| formula | symmetry | case | theory | ground-state q_Bader(In) [e] | Δq_Bader(In) relative to the pristine bulk [e] |
|---|---|---|---|---|---|
| bixbyite indium sesquioxide | Ia-3 | point defect Mg_In, charge -1, on the In site with 6 O at 2.18 Å, atom: In with 6 O at 2.14 to 2.23 Å, 3.3 Å from the defect | r²SCAN | 1.92 | -0.01 |